crystal, symmetry, system, functional, remark, result
infinite-layer NiLaO2, -, (100) plane strained biaxially by -3%, HSE06, -, magnetization M 0.25 μB/atom
Mg3CdTe4, P-43m, -, r2SCAN, -, average volume per atom 34.1 Å³ per atom
SnV2, No. 139, at p = 6 GPa, r²SCAN+SOC, -, calculated bandgap energy 0.00 eV
Zn2Cd2S3Te, No. 156, -, HSE06, -, calculated bandgap energy 0.44 eV
ZnPb4S3Se2, No. 107, -, LDA, -, average volume per atom 24.0 Å³ per atom
PtSn2S4Se2, No. 12, (100) plane strained biaxially by +0.5%, r²SCAN+D3(BJ), -, E_strained − E_unstrained 0.238 meV atom⁻¹; avg. in-plane stress (+ = tension) 0.330 GPa
Sc4CSeS2, No. 10, -, r2SCAN, -, density of states N(E) averaged over approximately E_F ± 0.2 eV 0.322 states/eV per atom
AlMg4Ir4B, No. 12, -, HSE06, -, average volume per atom 15.6 Å³ per atom
Mg5S4Te, I-4m2, -1% biaxial strain in the (001) plane, r2SCAN, -, E_strained − E_unstrained 0.745 meV atom⁻¹; avg. in-plane stress (+ = tension) -0.492 GPa
LaYO4, Cm, -, vdW-DF-cx, doubtful: it includes the strain energy of another functional's geometry, formation energy per atom -3.15 eV per atom
Zr6Ge2Al, No. 189, -, PBEsol, -, electrical resistivity at 300 K 97.7 μΩ·cm
AlInCu2S4, No. 121, -, PBEsol, -, c13 69.81 GPa; c33 107.6 GPa; c44 41.17 GPa; isotropic Poisson ratio (VRH) 0.337; longitudinal sound speed in the polycrystalline material 5.408 km/s; polycrystalline transverse sound velocity 2.682 km/s